Simulation summary

## PrRbO2 (space group Cmcm, orthorhombic)
HSE06 results
remark: 4f levels left out
computed band gap: 4.1 eV

## chalcopyrite copper gallium ditelluride
r2SCAN results
bulk modulus: 55 GPa
expt.: bulk modulus 44 GPa (chalcopyrite)